| Crystal | Theory | Remark | Interfacial energy of the grain boundary [J m⁻²] | ΔV/A [Å] |
|---|---|---|---|---|
| symmetric tilt grain boundary (203)[010] of C11b-type MoSi2 | DFT-r2SCAN | not checked against measurements | 2.106 | 0.29 |